Compound & Symmetry & Case & Functional & Result \\
\hline
(11-20) NaIBr$_{2}$ surface & P6$_{3}$/mmc & 9.2 Å film & hybrid DFT (HSE06) & mean distance to the nearest neighbour 2.768 Å; distance between the film's outermost nuclei 7.268 Å; shortest distance between two atoms 2.698 Å \\
(10-10) LaNi$_{2}$Ga surface & R-3m & 12.0 Å film & DFT (r2SCAN) & mean distance to the nearest neighbour 2.482 Å; distance between the film's outermost nuclei 10.77 Å; shortest distance between two atoms 2.325 Å \\
(110) SrCaSn surface & F-43m & 16.3 Å film & hybrid DFT (HSE06) & mean distance to the nearest neighbour 3.307 Å; distance between the film's outermost nuclei 14.01 Å; shortest distance between two atoms 3.218 Å \\
(110) Ba$_{4}$PoI$_{4}$ surface & C2/m & 9.2 Å film & DFT (r2SCAN) & mean distance to the nearest neighbour 3.396 Å; distance between the film's outermost nuclei 9.083 Å; shortest distance between two atoms 3.321 Å \\
CuClI & C2/m & nanosheet, 2 layers & r²SCAN+D3(BJ) & mean distance to the nearest neighbour 2.400 Å; height between the outermost atoms 9.817 Å; mean spacing of the layers 6.323 Å \\
(001) CoGe surface & Pnma & 12.1 Å film & DFT (r2SCAN) & mean distance to the nearest neighbour 2.314 Å; distance between the film's outermost nuclei 11.02 Å; shortest distance between two atoms 2.292 Å \\
(010) Zr$_{3}$Pt$_{3}$ZnAl$_{2}$ surface & Amm2 & 18.3 Å film & DFT (r2SCAN) & mean distance to the nearest neighbour 2.656 Å; distance between the film's outermost nuclei 16.64 Å; shortest distance between two atoms 2.537 Å \\
Ba3TcO6 & C2/m & (010) surface, 6.0 Å film & DFT (r2SCAN) & mean distance to the nearest neighbour 2.103 Å; distance between the film's outermost nuclei 4.653 Å; shortest distance between two atoms 1.770 Å \\
(101) Mg$_{2}$NbPd$_{3}$ surface & P4/mmm & 11.3 Å film & DFT (r2SCAN) & mean distance to the nearest neighbour 2.692 Å; distance between the film's outermost nuclei 10.64 Å; shortest distance between two atoms 2.639 Å \\
(010) PdGa$_{3}$Sn surface & P2$_{1}$/m & 5.8 Å film & DFT (r2SCAN) & mean distance to the nearest neighbour 2.592 Å; distance between the film's outermost nuclei 4.123 Å; shortest distance between two atoms 2.477 Å \\
(001) Rh$_{3}$Ni$_{2}$CuAl$_{6}$ surface & C2/m & 12.4 Å film & DFT (r2SCAN) & mean distance to the nearest neighbour 2.496 Å; distance between the film's outermost nuclei 10.59 Å; shortest distance between two atoms 2.425 Å \\
(001) HfO$_{2}$ surface & Pbcn & 10.4 Å film & hybrid DFT (HSE06) & mean distance to the nearest neighbour 1.994 Å; distance between the film's outermost nuclei 9.490 Å; shortest distance between two atoms 1.951 Å \\
(110) YHf$_{4}$Co$_{5}$ surface & P4/mmm & 8.9 Å film & DFT (r2SCAN) & mean distance to the nearest neighbour 2.626 Å; distance between the film's outermost nuclei 7.442 Å; shortest distance between two atoms 2.527 Å \\
NbIr8 & I4/mmm & (110) surface, 11.6 Å film & DFT (r2SCAN) & mean distance to the nearest neighbour 2.681 Å; distance between the film's outermost nuclei 9.524 Å; shortest distance between two atoms 2.655 Å \\
(10-10) Y$_{3}$PdAl$_{5}$ surface & P-62m & 6.0 Å film & DFT (r2SCAN) & mean distance to the nearest neighbour 2.761 Å; distance between the film's outermost nuclei 4.880 Å; shortest distance between two atoms 2.706 Å \\
(110) Ba$_{2}$As surface & Fm-3m & 8.2 Å film & DFT (r2SCAN) & mean distance to the nearest neighbour 3.336 Å; distance between the film's outermost nuclei 5.524 Å; shortest distance between two atoms 3.313 Å \\